Calculations on an interstitial Mg atom (Mg_i) in Ti2SiC MAX phase with DFT (r2SCAN) (remark: with the framework broken) yield a binding energy of one added Mg atom of -2.33 eV.
Calculations on interstitial Mg in Gd2WO6 [P212121] with r2SCAN+U yield a binding energy of one added Mg atom of 0.56 eV, a voltage for one added Mg atom of 0.28 V, a volume that one added Mg atom takes up of 6.7 Å³ and a change of the cell's net moment with one Mg atom added of 0.00 μB.